{"formula": "Cd2OZr4", "sg": "C2/m", "xc": "DFT (r2SCAN)", "formation energy from the elements [eV/atom]": -0.89}
{"formula": "InGa7N8", "sg": "Cm", "xc": "r2SCAN+rVV10", "formation energy from the elements [eV/atom]": -0.61}
{"formula": "Ca4Te3S", "sg": "P4/mmm", "xc": "r2SCAN+rVV10", "formation energy from the elements [eV/atom]": -2.00}
{"formula": "O3TlV", "sg": "Pbcm", "xc": "hybrid DFT (HSE06)", "formation energy from the elements [eV/atom]": -1.98}
{"formula": "B2CLaPt2", "sg": "I4/mmm", "xc": "r2SCAN+rVV10", "formation energy from the elements [eV/atom]": -0.72}
{"formula": "B4MgTa", "sg": "P6/mmm", "xc": "DFT (r2SCAN)", "formation energy from the elements [eV/atom]": -0.51}
{"formula": "1T-SiTe2", "xc": "optB86b-vdW", "formation energy from the elements [eV/atom]": 0.06}
{"formula": "ThRu3C", "sg": "Pm-3m", "xc": "DFT (r2SCAN)", "formation energy from the elements [eV/atom]": -0.30}
{"formula": "Nb3W", "sg": "Fm-3m", "xc": "DFT (r2SCAN)", "formation energy from the elements [eV/atom]": -0.02}
{"formula": "InO5V2", "sg": "C2/c", "xc": "DFT (r2SCAN)", "formation energy from the elements [eV/atom]": -2.37}
{"formula": "AuS4V2", "sg": "Imm2", "xc": "DFT (r2SCAN)", "formation energy from the elements [eV/atom]": -0.90}
{"formula": "Cl6IrTl3", "sg": "P21/c", "xc": "r2SCAN+rVV10", "formation energy from the elements [eV/atom]": -1.03}